Simulation summary

L12 ZrRh3 (space group Pm-3m), (001) top surface, current along [100], single crystal with fully diffuse surfaces / r2SCAN + a Boltzmann size-effect model (remark: not checked against measurements; its bulk resistivity comes from a calculation that missed its lab check) / line resistivity at 295 K (5 nm CD, aspect ratio 1): 23.3 μΩ cm / line resistivity at 295 K (10 nm CD, aspect ratio 1): 17.7 μΩ cm / line resistivity at 295 K (20 nm CD, aspect ratio 1): 14.7 μΩ cm
RuSb (space group Pnma), (110) single crystal, transport along [001], fully diffuse surface scattering (p = 0) / r2SCAN + a Boltzmann size-effect model (remark: not checked against measurements; its bulk resistivity comes from a calculation that missed its lab check) / line resistivity at 295 K (5 nm CD, aspect ratio 1): 102 μΩ cm / line resistivity at 295 K (10 nm CD, aspect ratio 1): 86.2 μΩ cm / line resistivity at 295 K (20 nm CD, aspect ratio 1): 78.7 μΩ cm
ScGe2 (space group Cmcm), (101) top surface, current along [10-1], single crystal with fully diffuse surfaces / r2SCAN + a Boltzmann size-effect model (remark: not checked against measurements; its bulk resistivity comes from a calculation that missed its lab check) / line resistivity at 295 K (5 nm CD, aspect ratio 1): 32.0 μΩ cm / line resistivity at 295 K (10 nm CD, aspect ratio 1): 24.2 μΩ cm / line resistivity at 295 K (20 nm CD, aspect ratio 1): 20.2 μΩ cm
SnP (space group I4mm), averaged over orientations, single crystal with fully diffuse surfaces / RPBE + a Boltzmann size-effect model (remark: not checked against measurements; its bulk resistivity comes from a calculation that missed its lab check) / line resistivity at 295 K (5 nm CD, aspect ratio 1): 118 μΩ cm / line resistivity at 295 K (10 nm CD, aspect ratio 1): 72.8 μΩ cm / line resistivity at 295 K (20 nm CD, aspect ratio 1): 50.2 μΩ cm / line resistivity at 295 K (50 nm CD, aspect ratio 1): 37.2 μΩ cm
hexagonal molybdenum phosphide, (10-11) single crystal, transport along [-12-10], fully diffuse surface scattering (p = 0) / r2SCAN + a Boltzmann size-effect model (remark: not checked against measurements; its bulk resistivity comes from a calculation that missed its lab check) / line resistivity at 295 K (5 nm CD, aspect ratio 1): 35.8 μΩ cm / line resistivity at 295 K (10 nm CD, aspect ratio 1): 24.1 μΩ cm / line resistivity at 295 K (20 nm CD, aspect ratio 1): 18.1 μΩ cm
A15 Mo3Al (space group Pm-3n), (110) top surface, current along [001], single crystal with fully diffuse surfaces / r2SCAN + a Boltzmann size-effect model (remark: not checked against measurements; its bulk resistivity comes from a calculation that missed its lab check) / line resistivity at 295 K (5 nm CD, aspect ratio 1): 60.1 μΩ cm / line resistivity at 295 K (10 nm CD, aspect ratio 1): 39.5 μΩ cm / line resistivity at 295 K (20 nm CD, aspect ratio 1): 29.6 μΩ cm
δ-tungsten carbide, (0001) single crystal, transport along [11-20], fully diffuse surface scattering (p = 0) / r2SCAN + a Boltzmann size-effect model (remark: not checked against measurements; its bulk resistivity comes from a calculation that missed its lab check) / line resistivity at 295 K (5 nm CD, aspect ratio 1): 53.9 μΩ cm / line resistivity at 295 K (10 nm CD, aspect ratio 1): 34.2 μΩ cm / line resistivity at 295 K (20 nm CD, aspect ratio 1): 23.6 μΩ cm
CaPd5 (space group P6/mmm), (11-20) single crystal, transport along [0001], fully diffuse surface scattering (p = 0) / r2SCAN + a Boltzmann size-effect model (remark: not checked against measurements; its bulk resistivity comes from a calculation that missed its lab check) / line resistivity at 295 K (5 nm CD, aspect ratio 1): 25.1 μΩ cm / line resistivity at 295 K (10 nm CD, aspect ratio 1): 20.8 μΩ cm / line resistivity at 295 K (20 nm CD, aspect ratio 1): 18.5 μΩ cm
niccolite (nickel arsenide), (10-10) single crystal, transport along [-12-10], fully diffuse surface scattering (p = 0) / r2SCAN + a Boltzmann size-effect model (remark: not checked against measurements; its bulk resistivity comes from a calculation that missed its lab check; the lattice has imaginary phonons at 295 K in one or more functionals) / line resistivity at 295 K (5 nm CD, aspect ratio 1): 35.6 μΩ cm / line resistivity at 295 K (10 nm CD, aspect ratio 1): 24.9 μΩ cm / line resistivity at 295 K (20 nm CD, aspect ratio 1): 19.7 μΩ cm
Ca2Pd3Ge (space group R-3m), grain-boundary-free, perfectly rough surfaces (p = 0), orientationally averaged / RPBE + a Boltzmann size-effect model (remark: not checked against measurements; its bulk resistivity comes from a calculation that missed its lab check) / line resistivity at 295 K (5 nm CD, aspect ratio 1): 63.2 μΩ cm / line resistivity at 295 K (10 nm CD, aspect ratio 1): 39.6 μΩ cm / line resistivity at 295 K (20 nm CD, aspect ratio 1): 27.5 μΩ cm / line resistivity at 295 K (50 nm CD, aspect ratio 1): 20.4 μΩ cm
TaPd2 (space group Immm), (100) single crystal, transport along [010], fully diffuse surface scattering (p = 0) / r2SCAN + a Boltzmann size-effect model (remark: not checked against measurements; its bulk resistivity comes from a calculation that missed its lab check) / line resistivity at 295 K (5 nm CD, aspect ratio 1): 29.3 μΩ cm / line resistivity at 295 K (10 nm CD, aspect ratio 1): 20.7 μΩ cm / line resistivity at 295 K (20 nm CD, aspect ratio 1): 16.4 μΩ cm
AuAl (space group P2_1/m), (101) surface orientation, in-plane transport direction orthogonal to [010], no grain boundaries, purely diffuse surface scattering / r2SCAN + a Boltzmann size-effect model (remark: not checked against measurements; its bulk resistivity comes from a calculation that missed its lab check) / line resistivity at 295 K (5 nm CD, aspect ratio 1): 42.4 μΩ cm / line resistivity at 295 K (10 nm CD, aspect ratio 1): 27.7 μΩ cm / line resistivity at 295 K (20 nm CD, aspect ratio 1): 20.0 μΩ cm
L10 TiGa, (100) surface orientation, in-plane transport direction orthogonal to [010], no grain boundaries, purely diffuse surface scattering / r2SCAN + a Boltzmann size-effect model (remark: not checked against measurements; its bulk resistivity comes from a calculation that missed its lab check) / line resistivity at 295 K (5 nm CD, aspect ratio 1): 52.0 μΩ cm / line resistivity at 295 K (10 nm CD, aspect ratio 1): 38.5 μΩ cm / line resistivity at 295 K (20 nm CD, aspect ratio 1): 31.4 μΩ cm
delta′-Al3Li, grain-boundary-free, perfectly rough surfaces (p = 0), orientationally averaged / r2SCAN + a Boltzmann size-effect model (remark: not checked against measurements; its bulk resistivity comes from a calculation that missed its lab check) / line resistivity at 295 K (5 nm CD, aspect ratio 1): 20.5 μΩ cm / line resistivity at 295 K (10 nm CD, aspect ratio 1): 12.6 μΩ cm / line resistivity at 295 K (20 nm CD, aspect ratio 1): 8.50 μΩ cm / line resistivity at 295 K (50 nm CD, aspect ratio 1): 6.05 μΩ cm
ZrAu3 (space group Pmmn), averaged over crystal orientations, single-crystalline, specularity p = 0, a axis shorter than b / PBEsol + a Boltzmann size-effect model (remark: not checked against measurements; its bulk resistivity comes from a calculation that missed its lab check) / line resistivity at 295 K (5 nm CD, aspect ratio 1): 60.1 μΩ cm / line resistivity at 295 K (10 nm CD, aspect ratio 1): 43.7 μΩ cm / line resistivity at 295 K (20 nm CD, aspect ratio 1): 35.7 μΩ cm / line resistivity at 295 K (50 nm CD, aspect ratio 1): 31.1 μΩ cm
ZrIr (space group Cmcm), (111) single crystal, transport along [10-1], fully diffuse surface scattering (p = 0) / r2SCAN + a Boltzmann size-effect model (remark: not checked against measurements; its bulk resistivity comes from a calculation that missed its lab check) / line resistivity at 295 K (5 nm CD, aspect ratio 1): 42.9 μΩ cm / line resistivity at 295 K (10 nm CD, aspect ratio 1): 27.5 μΩ cm / line resistivity at 295 K (20 nm CD, aspect ratio 1): 19.6 μΩ cm
α-ThSi2-type lanthanum disilicide, (101) single crystal, transport along [010], fully diffuse surface scattering (p = 0) / r2SCAN + a Boltzmann size-effect model (remark: not checked against measurements; its bulk resistivity comes from a calculation that missed its lab check) / line resistivity at 295 K (5 nm CD, aspect ratio 1): 45.2 μΩ cm / line resistivity at 295 K (10 nm CD, aspect ratio 1): 33.8 μΩ cm / line resistivity at 295 K (20 nm CD, aspect ratio 1): 27.8 μΩ cm
Li2PtIn (space group F-43m), (001) top surface, current along [110], single crystal with fully diffuse surfaces / r2SCAN + a Boltzmann size-effect model (remark: not checked against measurements; its bulk resistivity comes from a calculation that missed its lab check) / line resistivity at 295 K (5 nm CD, aspect ratio 1): 27.2 μΩ cm / line resistivity at 295 K (10 nm CD, aspect ratio 1): 17.8 μΩ cm / line resistivity at 295 K (20 nm CD, aspect ratio 1): 13.1 μΩ cm
Ti2AlC MAX phase, (0001) single crystal, transport along [11-20], fully diffuse surface scattering (p = 0) / r2SCAN + a Boltzmann size-effect model (remark: not checked against measurements; its bulk resistivity comes from a calculation that missed its lab check) / line resistivity at 295 K (5 nm CD, aspect ratio 1): 28.2 μΩ cm / line resistivity at 295 K (10 nm CD, aspect ratio 1): 18.0 μΩ cm / line resistivity at 295 K (20 nm CD, aspect ratio 1): 12.8 μΩ cm
Mg2Cu3Si (space group P6_3/mmc), grain-boundary-free, perfectly rough surfaces (p = 0), orientationally averaged / r2SCAN + a Boltzmann size-effect model (remark: not checked against measurements; its bulk resistivity comes from a calculation that missed its lab check) / line resistivity at 295 K (5 nm CD, aspect ratio 1): 42.5 μΩ cm / line resistivity at 295 K (10 nm CD, aspect ratio 1): 25.2 μΩ cm / line resistivity at 295 K (20 nm CD, aspect ratio 1): 16.5 μΩ cm / line resistivity at 295 K (50 nm CD, aspect ratio 1): 11.2 μΩ cm
B20 cobalt monosilicide, (001) single crystal, transport along [100], fully diffuse surface scattering (p = 0) / r2SCAN + a Boltzmann size-effect model (remark: not checked against measurements; its bulk resistivity comes from a calculation that missed its lab check; leaves out conduction by topological surface states) / line resistivity at 295 K (5 nm CD, aspect ratio 1): 361 μΩ cm / line resistivity at 295 K (10 nm CD, aspect ratio 1): 234 μΩ cm / line resistivity at 295 K (20 nm CD, aspect ratio 1): 160 μΩ cm
δ-Ni2Al3 (space group P-3m1), (11-20) top surface, current in that plane and perpendicular to [0001], single crystal with fully diffuse surfaces / r2SCAN + a Boltzmann size-effect model (remark: not checked against measurements; its bulk resistivity comes from a calculation that missed its lab check) / line resistivity at 295 K (5 nm CD, aspect ratio 1): 25.3 μΩ cm / line resistivity at 295 K (10 nm CD, aspect ratio 1): 15.0 μΩ cm / line resistivity at 295 K (20 nm CD, aspect ratio 1): 9.65 μΩ cm
Ti2PbC MAX phase, grain-boundary-free, perfectly rough surfaces (p = 0), orientationally averaged / r2SCAN + a Boltzmann size-effect model (remark: not checked against measurements; its bulk resistivity comes from a calculation that missed its lab check) / line resistivity at 295 K (5 nm CD, aspect ratio 1): 68.5 μΩ cm / line resistivity at 295 K (10 nm CD, aspect ratio 1): 48.0 μΩ cm / line resistivity at 295 K (20 nm CD, aspect ratio 1): 37.9 μΩ cm / line resistivity at 295 K (50 nm CD, aspect ratio 1): 32.2 μΩ cm
HfRh3 (space group Pm-3m), (001) single crystal, transport along [100], fully diffuse surface scattering (p = 0) / r2SCAN + a Boltzmann size-effect model (remark: not checked against measurements; its bulk resistivity comes from a calculation that missed its lab check) / line resistivity at 295 K (5 nm CD, aspect ratio 1): 23.8 μΩ cm / line resistivity at 295 K (10 nm CD, aspect ratio 1): 17.7 μΩ cm / line resistivity at 295 K (20 nm CD, aspect ratio 1): 14.4 μΩ cm